First-principles data

AgHgCl4 [P21/c]
functional: r2SCAN+rVV10
mean atomic volume: 25 Å3/atom

BiCo2MoO4NF2 [I4mm]
functional: r2SCAN+rVV10
E_form: -1.5 eV atom⁻¹